{"compound": "InGaZnO4 in the amorphous state", "system": "O atom (bonded to 1 In and 2 Ga at 1.83 to 2.13 Å), melt-quench model no. 7, without defects", "method": "r2SCAN meta-GGA", "remark": "such values missed their lab check; a learned potential made the glass", "quadrupole coupling C_Q of ¹⁷O [MHz]": 5.18, "field-gradient asymmetry η": 0.52}